Computed values

Within r2SCAN, PtPdSi$_{2}$ in Pmn2$_{1}$ is found to have an electronic density of states near the Fermi level (within about 0.4 eV) of 0.252 states/eV per atom, a Hill-averaged shear modulus G$_{H}$ of 76.65 GPa, a Hill-averaged Young's modulus of 201.0 GPa, a ΔE$_{mix}$ vs. Pnma PtSi and Pnma PdSi of -11.73 meV atom⁻¹, a polycrystalline Poisson's ratio ν (Hill average) of 0.311 and an aggregate compressional wave velocity V$_{P}$ of 5.299 km s⁻¹. Sb substituting for Sn (site 2 of 3) in Sn5Te7 in P-3m1 (1 in 15) was studied in HSE06 (remark: doubtful: it includes the strain energy of another functional's geometry), where its substitution energy E$_{sub}$ equals 0.3 eV. Ti$_{2}$CAs in R-3m was studied in BEEF-vdW (remark: doubtful: it includes the strain energy of another functional's geometry), where its E$_{f}$ equals -0.8 eV/atom. A neutral Mg monovacancy (6-fold site) in Zn$_{2}$PdMg$_{5}$ in Fmmm (32-atom supercell) was studied in HSE06, where its electronic density of states near the Fermi level (within about 0.4 eV) equals 0.295 states/eV per atom. Within r2SCAN, the (10-10) face of Ga$_{2}$Co$_{2}$Ge in P-3m1 (6.8-Å-thick slab) is found to have a mean NN distance of 2.357 Å, an extent of the slab's atomic coordinates along the surface normal of 5.609 Å and a minimum distance between any two atoms of 2.268 Å. N replacing O (site 5 of 7) in BaH$_{2}$SiP$_{4}$O$_{14}$ in P-1 (doped with 3.57% nitrogen) was studied in r2SCAN (remark: doubtful: the result may have an error that comes from the set-up or the analysis), where its largest single-site spin moment (m$_{max}$) equals 0.301 Bohr magnetons. Within PBEsol, a (0001) film of Ti2VMo2 (about 14 Å thick (on the ordered crystal's own axes), with Sc for the outermost Ti) is found to have a mean NN distance of 2.603 Å, a height difference Δz between the highest and lowest atoms of 12.78 Å and a distance from a substituent to the closest unsubstituted atom of the slab of 2.782 Å. SnSi$_{4}$C in Imm2 was studied in r2SCAN, where its unit cell dimension a equals 3.666 Å, its b-axis lattice constant equals 3.778 Å and its c-axis length equals 16.05 Å. Within SevenNet-0 (machine-learned potential), IrCo2Cu2Al5 in C2/m is found to have a volume of 14 Å3/atom. Within HSE06, Ta2NbP3 in R32 is found to have an electronic density of states near the Fermi level (within about 0.2 eV) of 0.115 states/eV per atom. Within LDA, the (100) surface of Sc2AgGa2 in P4/mbm (13.4 Å film) is found to have a vacuum work function of 3.9 eV. A neutral Hf monovacancy (site 2 of 2) in VHf$_{4}$C$_{5}$ in R-3m (30-atom supercell) was studied in r2SCAN, where its average nearest-neighbor outward relaxation at the defect site equals 0.117 Å and its largest displacement magnitude among host-lattice atoms equals 0.142 Å. Within HSE06, Ti6C3SO in C2 is found to have an electronic density of states near the Fermi level (within about 0.4 eV) of 0.319 states/eV per atom and a ΔE$_{mix}$ vs. C2/m Ti$_{6}$C$_{3}$O$_{2}$ and C2/m Ti$_{6}$C$_{3}$S$_{2}$ of 60.68 meV atom⁻¹. Within PBEsol, Mg replacing Si in FeCo$_{2}$Si in Fm-3m (1 in every 8 substituted) is found to have a net μ$_{spin}$ per cell of 42.22 Bohr magnetons and a largest single-site spin moment (m$_{max}$) of 2.720 Bohr magnetons. Within HSE06, a neutral Ta vacancy (site 2 of 2) in TaNbN2 in P-62m (36-atom cell, from the pure elements) (remark: doubtful: it includes the strain energy of another functional's geometry) is found to have an energy of formation of 4.4 eV. The (100) face of Pt$_{2}$Ir$_{2}$La$_{2}$P$_{3}$ in I-4m2 (6.1-Å-thick slab) was studied in r²SCAN+SOC, where its electronic density of states near the Fermi level (within about 0.2 eV) equals 0.551 states/eV per atom. Cr replacing Ru (site 1 of 2) in Ru$_{2}$SnPbO$_{6}$ in R3 (1 in every 6 substituted) was studied in PBEsol, where its electronic density of states near the Fermi level (within about 0.4 eV) equals 0.604 states/eV per atom, its spin polarization near the Fermi level equals 19.27 %, its net μ$_{spin}$ per cell equals 0.314 Bohr magnetons and its largest single-site spin moment (m$_{max}$) equals 2.108 Bohr magnetons. Ga$_{6}$PSb$_{5}$ in C2 was studied in PBEsol, where its polycrystalline shear wave velocity equals 2.493 km s⁻¹ and its Θ$_{D}$ (elastic) equals 274.9 K. A neutral Ge monovacancy (site 3 of 3) in ordered Si$_{0.5}$Ge$_{0.5}$ in C2 (30-atom supercell) was studied in r2SCAN, where its average nearest-neighbor outward relaxation at the defect site equals -0.264 Å and its largest displacement magnitude among host-lattice atoms equals 0.383 Å. Within SOGGA, AlPd$_{4}$Ca$_{2}$Ge$_{3}$ in P-4m2 is found to have an electronic density of states near the Fermi level (within about 0.4 eV) of 0.526 states/eV per atom. Within PBEsol, the (100) face of In$_{2}$Ag$_{8}$Mg in C2/m (13.9-Å-thick slab) (remark: doubtful) is found to have an electronic density of states near the Fermi level (within about 0.2 eV) of 0.306 states/eV per atom. Within HSE06, Bi replacing Mg (4-fold site) in Mg$_{2}$SiO$_{4}$ in Cmc2$_{1}$ (1 in every 20 substituted) is found to have a substitution energy E$_{sub}$ of 8.1 eV. Within SCAN+rVV10, the (100) face of ordered Hf$_{0.5}$Ti$_{1.5}$P in I4mm (5.4-Å-thick slab) is found to have a vacuum work function of 3.8 eV. Within LDA, Cd$_{2}$Ge$_{2}$PAs$_{3}$ in C2 is found to have an E$_{f}$ of -0.1 eV/atom.